Calculated properties

Compound & Space group & Method & Remark & Result \\
\hline
tetragonal PrMgGe & P4/nmm & r2SCAN meta-GGA & 4f levels left out & theoretical electronic band gap 0.0 eV \\
rhombohedral Ba$_{3}$ZnO$_{4}$(0001) surface & R$\bar{3}$c & r2SCAN meta-GGA & with the H2O split & H$_{2}$O adsorption energy at a metal or metalloid cation site -1.67 eV \\
monoclinic CdSnBiAs & Cc & r2SCAN+rVV10 & - & incompressibility 43 GPa \\
Pb2HfZrO6 & Cm & r2SCAN meta-GGA & - & net magnetization 0.0 Bohr magnetons per atom \\
Mg3Au2Zn & Cmmm & r2SCAN meta-GGA & - & theoretical electronic band gap 0.0 eV \\
orthorhombic GeS(001) surface & - & r2SCAN+rVV10 & - & surface energy σ 0.4 J m⁻² \\
tetragonal Ba$_{2}$Zn$_{3}$Ga$_{5}$ & P$\bar{4}$m2 & r2SCAN+rVV10 & - & incompressibility 57 GPa \\
cubic V$_{6}$IrAl(210) surface & Pm$\bar{3}$ & r2SCAN meta-GGA & - & work function φ 4.2 eV \\